DFT results

a free-standing HfO$_{2}$ slab (parent phase: monoclinic P21/c, orientation: (001), cation layers: 2) (with 2 H2O taken up on each face per 26 Å² cell) was studied in r2SCAN+rVV10 (remark: not checked against measurements), where its Δd_1,2/d$_{bulk}$ (cation layers counted from the surface, average of both surfaces) equals 1.9 %.